First-principles data

Ta3IrRh2 (P4/mmm), neutral Ta vacancy (next to 8 Rh and 4 Ta), 24-atom cell, from the pure elements
functional: SevenNet-l3i5 (machine-learned potential)
formation energy: 1.4 eV

Ti2WIn (P4/mmm), neutral In vacancy, 32-atom cell, from the pure elements
functional: PET-OMat-S (machine-learned potential)
formation energy: 2.2 eV

SrZn2F6 (C2/m, #12), neutral interstitial Cu atom, 36-site supercell, all Δμ = 0 relative to the elemental phases
functional: BEEF-vdW
remark: doubtful: it includes the strain energy of another functional's geometry
formation energy: 3.6 eV

In2Al3PAs4 (I-4m2, #119), neutral Al monovacancy (next to 2 As and 2 P), 30-site supercell, all Δμ = 0 relative to the elemental phases
functional: PET-OMat-S (machine-learned potential)
formation energy: 3.9 eV

Y4PtGa3 (P1, #1), neutral Pt interstitial, 32-site supercell, all Δμ = 0 relative to the elemental phases
functional: DFT-PBEsol
formation energy: 0.1 eV

La4Ni3Sb8 (Fmm2, #42), neutral Sb monovacancy (site 2 of 3), 30-site supercell, all Δμ = 0 relative to the elemental phases
functional: DFT-HSE06
remark: doubtful: it includes the strain energy of another functional's geometry
formation energy: 1.3 eV

NbRhP (Pnma, #62), neutral Nb monovacancy, 24-site supercell, all Δμ = 0 relative to the elemental phases
functional: SevenNet-0 (machine-learned potential)
formation energy: 1.1 eV

CaCu6Sb4 (P3, #143), neutral Ca antisite on the Sb site (9-fold site), 33-site supercell, all Δμ = 0 relative to the elemental phases
functional: PET-MAD-S 1.6 (machine-learned potential)
formation energy: -1.5 eV

HfRh2Ag (P4/mmm), neutral Hf-on-Ag antisite, 32-atom cell, from the pure elements
functional: DFT-r2SCAN
formation energy: -2.2 eV

PdNi2Sn4 (R-3m, #166), neutral Sn antisite on the Pd site, 28-site supercell, all Δμ = 0 relative to the elemental phases
functional: DFT-HSE06
remark: doubtful: it includes the strain energy of another functional's geometry
formation energy: 1.6 eV

Nb2RuIr9 (P4/mmm), neutral Ru vacancy, 48-atom cell, from the pure elements
functional: DFT-HSE06
remark: doubtful: it includes the strain energy of another functional's geometry
formation energy: 1.3 eV

ZrRu6P4 (P-6m2, #187), neutral Ru monovacancy (4-fold site), 33-site supercell, all Δμ = 0 relative to the elemental phases
functional: DFT-r2SCAN
formation energy: 1.5 eV